DFT results

## TiNa2N2 (#164)
DFT (LDA) results
average DOS within approximately ±0.2 eV of the Fermi level: 0.234 states/eV per atom

## SrO (#194), +2% (11-20) biaxial strain, out-of-plane dimension fixed
PET-OMat-S+D3(BJ) (machine-learned potential) results
strain energy per atom: 9.216 meV/atom
mean in-plane normal stress in the tension-positive convention: 4.049 GPa

## NiZr4 (#139)
SOGGA results
average DOS within approximately ±0.2 eV of the Fermi level: 1.026 states/eV per atom

## AlSrO3 (#221)
DFT (r2SCAN) results
mass density: 4.933 g/cm^3
mean NN distance: 2.056 angstrom
a: 3.797 angstrom
mean distance d_avg of the 6 nearest atoms from the Al site: 1.898 angstrom

## C10H12N2 (#9)
r2SCAN0 results
calculated E_g: 4.80 eV

## Ta5Ni (C2/m)
TASK results
average DOS within approximately ±0.2 eV of the Fermi level: 0.764 states/eV per atom

## MgNa4Si2Se6 (#5), under uniaxial strain of -2% in the [100] direction
DFT (r2SCAN) results
calculated minimum direct band gap: 3.323 eV
observed: unstrained MgNa4Si2Se6 (monoclinic, C2): band gap 2.85 eV

## Zn2Rh3Sb (#164)
PET-MAD-S 1.6 (machine-learned potential) results
B_0: 166 GPa